| Formula | Space group | Case | Method | Unit-cell parameter a [Å] | Unit-cell parameter b [Å] | c-axis length [Å] | D_calc [g/cm^3] | Mean nearest-neighbor separation [Å] | Minimum first-shell distance around Sb [Å] |
|---|---|---|---|---|---|---|---|---|---|
| Sb4S3Te3 | C2/m | at 3 GPa | PBE+D3(BJ) | 19.55 | 4.006 | 6.764 | 6.076 | 2.751 | 2.593 |